Formula; Symmetry; Case; expt.; Theory; Remark; Result
sellaite (MgF₂); -; -; electronic permittivity 1.91 (rutile), refractive index 1.38 (tetragonal, anisotropic), size of the birefringence 0.012 (single crystal, at 589.3 nm); PBEsol; -; "mean high-frequency relative permittivity 2.031; direction-averaged n(0) 1.425; optical birefringence (extraordinary minus ordinary) 0.014"
MnP-type NiSi; Pnma, orthorhombic; +2.4% biaxial strain in the (001) plane; -; PBEsol; -; "maximum first-shell bond length around nickel 2.692 Å; out-of-plane strain ε_⊥ for the (001) orientation -2.578 %"
β-B₂HfO₅; -; +6.75% shear strain between [001] and [010]; -; PBE; doubtful; orientationally averaged effective hole mass (harmonic average) 3.687 m₀
C; -; free-standing 2D crystal, -1% uniaxial strain in its plane, at right angles to a shortest lattice vector; -; PW91; -; electron work function 4.46 eV